DFT (PBEsol) gives the Pd-Fe compound Pd$_3$Fe [No. 12] an avg. NN distance at the Pd site (12 neighbors) of 2.709 angstrom.